DFT results

In8TeS3Se4 (space group P3m1), under uniaxial strain of +1% in the [1-100] direction | PBE+D3(BJ) | volume 29.1 Å³ per atom
caesium silver antimony iodide (Cs2AgSbI6) (space group P4/mmm), external pressure of 2 GPa | GGA-PBE | change in volume -9.807 %